First-principles data

Q: What does HSE06 give for CaAuZn2Sn [I4mm] (on the lattice of CaAuZn2Ge) (remark: without LO-TO splitting)?
A: The ω_max(Γ) is 212 cm-1.